Simulation summary

PBEsol predicts that Zr₂OsPtSb₂ [P-4m2] has a shear modulus G of 69 GPa and a Young's modulus E of 181 GPa.

HSE06 gives Ca₂ZnAs₂ [Pm] a calculated band gap of 0.59 eV.